Calculated properties

DFT (r2SCAN) run on orthorhombic iridium monosilicide (IrSi) (Pnma, No. 62), I bound to the Ir vacancy, I coordinated by 6 Si and 4 Ir finished: Bader charge on I = -0.25 e, QTAIM atomic basin volume of I = 21.8 Å3
r2SCAN on r2SCAN+rVV10 geometries run on bare cubic TaN(100), distorted, I atom (bonded to Ta of the surface; one of 2 alike) of reacted SiI4 (split into I2Si (on Ta) and 2 × I (on Ta)), coverage 0.65 per nm² (remark: the thin slab distorts; the surface is metastable, as it has a lower form; other products may be lower) finished: ground-state partial charge on I from Bader analysis = -0.53 e, final-state Bader charge of I, including the core-hole charge = 0.03 e, Bader electrons gained by the adsorbate upon core-hole creation (overestimates the charge transfer) = 0.58
DFT (r2SCAN) run on cubic AlIr (Pm-3m, No. 221), I bound to the Ir vacancy, I coordinated by 8 Al and 6 Ir (remark: the real crystal is probably full of vacancies, unlike this ideal one) finished: Bader charge on I = -0.76 e, QTAIM atomic basin volume of I = 21.8 Å3
DFT (r2SCAN) run on tetragonal AlN2Ti (I4_1/amd, No. 141), I bound to the Al vacancy, I next to 6 N and 1 Ti, one Ti atom moved from its own site to a site of Al finished: Bader charge on I = 0.90 e, QTAIM atomic basin volume of I = 15.3 Å3